ordered SrMg0.5Zn0.5 (space group P4/mmm, No. 123), Li_Zn, x_Li = 25%; HSE06 hybrid DFT; near-Fermi-level density of states (DOS, window half-width ≈ 0.4 eV) 0.740 states/eV per atom
Hf5Ge3 (space group P6_3/mcm, No. 193); HSE06 hybrid DFT; near-Fermi-level density of states (DOS, window half-width ≈ 0.4 eV) 0.368 states/eV per atom
Cu2CdGeSSe3 (space group Cm, No. 8); DFT (PBEsol); atomic volume 21.8 Å^3/atom
CrPtPd6 (space group P4/mmm, No. 123); PBEsol+DMFT; largest paramagnetic-state d-shell local moment at long times 4.219 μB; highest instantaneous on-site magnetic moment of the d electrons 4.327 μB
VW3Se8 (space group Pmm2, No. 25), neutral Vac_W (site 3 of 3), 24 atoms/cell; LDA+SOC (remark: doubtful); total magnetization of the cell 0.059 μB
Zr2PtGe2 (space group P4/mbm, No. 127), (100) surface, thickness t = 6.5 Å; HSE06 hybrid DFT; calculated smallest direct gap 0.557 eV
Ca4Mg (space group I4/m, No. 87), (110) surface, thickness t = 13.6 Å; HSE06 hybrid DFT; vacuum work function 2.84 eV
Ni3O4 (space group Cmmm, No. 65), neutral V_O (5-fold site), 28 atoms/cell; r2SCAN meta-GGA (remark: doubtful); average outward relaxation of the first-neighbor shell around the defect -0.035 angstrom; greatest distance moved by any host atom 0.090 angstrom